* ordered ZnS0.5Se0.5 in I-42d, (110) plane strained biaxially by +0.5%: Stillinger-Weber (force field) volume per atom 21.6 Å³ per atom
* GaInTe in P3m1, +2% uniaxial deformation along [0001], cell otherwise fixed: r²SCAN+SOC average DOS within approximately ±0.2 eV of the Fermi level 0.308 states/eV per atom, ⟨vF⟩ 8.320 10⁵ m/s, energy relative to the unstrained structure 1.858 meV/atom, σ (uniaxial, tension positive) 1.009 GPa
* AlCo2Si2 in P-3m1, (10-10) plane strained biaxially by +1.5%: PET-OMat-S (machine-learned potential) energy relative to the unstrained structure 6.031 meV/atom, avg. in-plane stress (+ = tension) 5.141 GPa
* cubic titanium carbide: PET-MAD-S 1.6 (machine-learned potential) (remark: without LO-TO splitting) maximum zone-center phonon frequency (no LO-TO splitting) 469 cm⁻¹
* cesium iodate in R3m: GGA-PBEsol lowest zone-centre optic mode frequency (negative when imaginary) 81.14 cm⁻¹, orientation-averaged phonon thermal conductivity at 300 K 1.152 W/(m K), κL perpendicular to c at 300 K 1.206 W/(m K), c-axis component of the lattice thermal conductivity tensor at 300 K 1.042 W/(m K), isotopically pure lattice thermal conductivity κ_pure at 300 K, averaged over x, y and z 1.154 W/(m K)
* ordered Sr0.5Ca0.5Te3 in P-4: r²SCAN (remark: doubtful) direction-averaged optical dielectric constant 13.54, isotropically averaged refractive index n(λ → ∞) 3.680
* MgGeZn2SO3 in Pmm2: GGA-PBEsol direction-averaged optical dielectric constant 4.500, isotropically averaged refractive index n(λ → ∞) 2.121
* SnCu2Te3 in Imm2: HSE06 (remark: doubtful) calculated bandgap energy 0.28 eV
* Zr2O in P-3m1: PET-OMAD-S (machine-learned potential) (remark: without LO-TO splitting) maximum zone-center phonon frequency (no LO-TO splitting) 439 cm⁻¹
* AlPt7 in Fm-3m: optB86b-vdW (remark: doubtful) average DOS within approximately ±0.2 eV of the Fermi level 1.126 states/eV per atom
* GaCdAsTe in R3m: GGA-PBEsol lowest zone-centre optic mode frequency (negative when imaginary) 35.50 cm⁻¹
* Mg2Zn3STe4 in R3m, +1.5% biaxial strain in the (11-20) plane: MACE-MPA-0+D3(BJ) (machine-learned potential) energy relative to the unstrained structure 3.326 meV/atom, avg. in-plane stress (+ = tension) 1.258 GPa
* TiNbSi4 in Amm2: r²SCAN resistivity ρ at 300 K 31.0 μΩ-cm
* NiZnRuTa in Pmmm: SCAN average DOS within approximately ±0.2 eV of the Fermi level 0.570 states/eV per atom, ⟨vF⟩ 3.339 10⁵ m/s
* ordered Ca3Mg0.5Cd1.5In in I4mm: HSE06 volume per atom 29.1 Å³ per atom
* LaAgCdAs2 in P3m1, on the lattice of LaAgCdP2: HSE06 average nearest-neighbor distance 2.713 angstrom, average distance from the As site to its 7 nearest neighbors 2.812 angstrom
* LiGeF3 in R3m: DD-r²SCANH calculated bandgap energy 7.93 eV
* LaYPt2 in Amm2: r²SCAN lowest zone-centre optic mode frequency (negative when imaginary) 65.85 cm⁻¹
* NiCu2SiS3Te in Cm: r²SCAN+rVV10 total magnetic moment per atom 0.25 μB/atom
* ordered RhCd0.5Hg1.5 in Cmmm: HSE06 Debye temperature from elastic constants 216.8 K
* AlZrAu2 in P4/mmm: r²SCAN ρ_calc 12.03 g/cm^3, average nearest-neighbor distance 2.791 angstrom, lattice parameter along the a axis 3.124 angstrom, cell parameter along the c axis 7.240 angstrom, average distance from the Zr site to its 14 nearest neighbors 3.125 angstrom
* TiMo in I4/mmm, on the lattice of TiNb: rev-vdW-DF2 calculated bandgap energy 0.00 eV
* Ag3IrSc4 in P4/mmm: HSE06 calculated bandgap energy 0.00 eV
* BiInTi6 in P-6m2: GGA-PBEsol (remark: without LO-TO splitting) maximum zone-center phonon frequency (no LO-TO splitting) 262 cm⁻¹